Calculated properties

Formula; System; Theory; Remark; Surface reaction energy ΔE, each adsorbate in its own cell [eV]
the reaction SiClN(CH3)2* → N(CH3)2* + SiCl* on Si-terminated tetragonal MoSi2(112); -; r2SCAN+rVV10//rev-vdW-DF2; "not checked against measurements; the surface itself rearranges"; 0.06
the reaction dmbd* → CH3C(CH2)C(CH2)CH2* + H* on Ru/Si-terminated CsCl-type RuSi(110); dmbd: 2,3-dimethylbutadiene; RPBE//rev-vdW-DF2; not checked against measurements; 0.74